First-principles data

formula  symmetry  case  functional  remark  result
TaVCrC2  R3m, rhombohedral  Si-for-C substitution (next to 3 Ta and 3 V), 1 in 14  r2SCAN  -  energy of substitution 3.72 eV
WAlO4  C2/m, monoclinic  P-for-O substitution (site 1 of 3), 4.17% P  r2SCAN  doubtful  calculated width of the largest electronic gap close to E_F 0.631 eV